DFT results

An added Y atom (bonded to 5 O at 2.12 to 2.39 Å and 1 Mo at 3.46 Å; 2.4 Å into the amorphous Al2O3 from the electrode's outer plane) at Y on Al's site (2.4 Å into the amorphous Al2O3 from the electrode's outer plane) in a stack of amorphous Al2O3 between Mo(110) electrodes with 6.2 more O per nm² was studied in LAK ΔSCF on r2SCAN geometries (remark: atoms' shifts narrowly missed their lab check; one small model of the interface; the stack has a lower, rebuilt form; the oxide's binding energies are probably too high), where its difference of the Y 3d binding energy from that of gaseous YF3 (the solid's counted from the Fermi level, and the gas's from the vacuum level) equals -9.06 eV.